Task: estimate the r2SCAN+U result for AgNiCl4 (P2/m).
Answer: magnetic moment 0.00 μB per atom

Task: estimate the DFT-r2SCAN result for Rb2MgHgF6 (P4/mmm).
Answer: density 5.32 g/cm^3, energy relative to the most stable decomposition products 22 meV atom⁻¹ and cohesive energy per atom 3.74 eV per atom

Q: What does DFT-HSE06 give for Au2P5 (C2/m)?
A: The calculated band-gap energy is 0.59 eV.

Q: What does DFT-PBE give for CeTi2Si2C (P4/mmm)?
A: The density is 5.14 g/cm^3, the energy relative to the most stable decomposition products is 10 meV atom⁻¹, the cohesive energy per atom is 6.08 eV per atom and the N(E_F) is 0.88 per eV per atom.

Q: What does r2SCAN+rVV10 give for RbCdF3 (rubidium cadmium fluoride) (P4/mbm)?
A: The magnetic moment is 0.00 μB per atom.

Q: What does DFT-r2SCAN give for CuFeO(OH)2F (Cc)?
A: The maximum local magnetic moment is 3.74 μB, the saturation magnetisation μ_0M_s is 0.00 T and the magnetic energy difference ΔE = E_other − E_FM (lowest-energy other order) is -73 meV per magnetic atom.

Task: estimate the r2SCAN+rVV10 result for CsPbIBr2 (cesium lead iodide dibromide) (P4/mmm).
Answer: atomic volume 43.5 Å3/atom

Task: estimate the r2SCAN+U result for Cu3CrF12 (P2_1/m).
Answer: ΔH_f -2.01 eV per atom